Computed values

transition-state theory on HSE06-D3(BJ)//r2SCAN+rVV10 run on a-SiO2 (4.1 OH/nm²), reaction O-H* + Ru(dmpd)2 → O-Ru(dmpd)* + Hdmpd (Ru(dmpd)2 = bis(2,4-dimethylpentadienyl)ruthenium), 1.45 nm² supercell, gas pressure 10 Pa (remark: not checked against measurements; one patch of a glass that a learned potential made; the slab has a lower form) finished: Arrhenius activation energy for desorption of the gaseous product at 250 °C = 1.28 eV, base-10 logarithm of the product desorption rate constant in s⁻¹ at 250 °C = 7.3